The point defect Br_i⁰ in Bi4BrCl3O4 [Amm2] (24-atom cell) was studied in PBE, where its largest host-atom relaxation distance equals 2.564 Å. Within PBEsol, a (010)-oriented surface of BCoNi [Ima2] (7.4 Å film) is found to have a density of states within about 0.2 eV of the Fermi energy of 0.973 states/eV per atom, a spin polarisation in the vicinity of the Fermi level of -19.42 % and a largest local magnetic moment (spin contribution) of 1.223 μ_B.